Compound, Space group, Functional, Computed band gap [eV]
AgMg2AlTe4, "I-42m, tetragonal", HSE06+D3, 2.86